Calculated properties

Measurements on MoO3 (orthorhombic, Pnma) find a formation enthalpy of -745 kJ/mol (298 K). At the r2SCAN+U level, MoO3 (molybdenum trioxide) in Pbcm, no. 57 shows a formation energy of -1.90 eV/atom.
At the r2SCAN+rVV10 level, BaGe2Te5 in Fd-3m shows a formation energy of -0.52 eV/atom.
According to HSE, Ca3MgGe2Te2O14 in C2/m, no. 12 has a formation energy of -2.01 eV/atom.
According to HSEsol, ThMgAsN in P4/nmm, no. 129 has a formation energy of -1.45 eV/atom.
At the r2SCANh level, SrBe(CN2)2 in Ccce, no. 68 shows a formation energy of -0.73 eV/atom.
According to r²SCAN, ordered CsGe0.5Si0.5 in I-4c2, no. 120 has a formation energy of -0.23 eV/atom.
At the r2SCAN+rVV10 level, Mg2Hg2Te3I2 in P-3m1 shows a formation energy of -0.61 eV/atom.
According to r²SCAN, Ta4WGa3C in P6322, no. 182 has a formation energy of -0.40 eV/atom.
According to r2SCAN+D4, W2Mo2P3Te2 in R3m, no. 160 has a formation energy of -0.43 eV/atom.
According to HSE06+D3, GePH in R3m, no. 160 has a formation energy of 0.09 eV/atom.
At the r²SCAN level, Hf2AlSi2 in Immm, no. 71 shows a formation energy of -0.67 eV/atom.
According to r2SCAN+rVV10, Cs2PdI2Cl4 in I4/mmm, no. 139 has a formation energy of -1.36 eV/atom.
At the r²SCAN level, TiPdPb in P-4m2, no. 115 shows a formation energy of -0.35 eV/atom.
According to GGA-PBEsol, Ti4Ag9C3 in R-3m, no. 166 has a formation energy of -0.35 eV/atom.
When BaSiO3 (P212121) is measured, the formation enthalpy is -1623.6 kJ/mol, or -3.3655 eV/atom (298 K). According to r²SCAN, BaSiO3 in R-3m has a formation energy of -2.99 eV/atom.
At the r²SCAN level, Pd12P2H5 in Pmm2, no. 25 shows a formation energy of -0.23 eV/atom.